First-principles data

Calculations on Rb2MnTeO6 [P-3m1, no. 164] with r²SCAN+U yield a crystallographic density Dx of 4.42 g cm⁻³ and an energy above the convex hull of competing phases of 46 meV/atom.
Calculations on W10Ge10Si9 [C2/m] with DFT-r2SCAN yield a ΔHf of -0.1 eV/atom.
With DFT-r2SCAN, we obtain for MgBeAl2Si2N6 [Pc, no. 7] a modulus of rigidity of 132 GPa and an E-modulus of 326 GPa.
Calculations on BaLaHOF2 [P4mm, no. 99] with r²SCAN+rVV10 yield a crystallographic density Dx of 5.20 g cm⁻³ and an atomization energy per atom of 5.53 eV/atom.
Calculations on VSbO5 [P21, no. 4] with r²SCAN+U+rVV10 yield a crystallographic density Dx of 4.08 g cm⁻³ and an energy above the convex hull of competing phases of 10 meV/atom.
With r²SCAN+rVV10, we obtain for Li5Ge2 [R-3m] a ΔHf of -0.4 eV/atom.
With DFT-r2SCAN, we obtain for Nd8SiO4(AsO4)7 [I222] a ΔHf of -2.6 eV/atom.
Calculations on Nb7V8O28(PO4) [P1, no. 1] with r²SCAN+U (remark: the magnetic order is undecided) yield a maximum on-site magnetic moment of 1.50 μ_B, a μ0M of 0.09 T and an energy by which FM order is favored over the best competing order of -26 meV per magnetic atom.